{"formula": "NdAlO3", "sg": "R-3c", "case": "at 600 K", "xc": "r2SCAN", "frequency below which heat is carried in 100 nm grains (50%) [cm-1]": 263, "frequency below which heat is carried in 100 nm grains (90%) [cm-1]": 562}
{"formula": "K2YbMgBi2", "sg": "P-4m2", "case": "at 300 K", "xc": "r2SCAN+rVV10", "lattice thermal conductivity [W/(m K)]": 1.6, "isotopically pure lattice thermal conductivity [W/(m K)]": 1.6, "lattice thermal conductivity in 100 nm grains [W/(m K)]": 1.0, "lattice thermal diffusivity [mm²/s]": 1.4, "isochoric heat capacity [MJ/(m³ K)]": 1.13, "heat capacity weighted anharmonic linewidth percent of frequency": 1.7}